Formula & Symmetry & Functional & DOS within ~0.2 eV of E$_F$ [states/eV per atom] \\
\hline
CuAl$_2$ intermetallic & Cmcm, no. 63 & LAK & 0.332 \\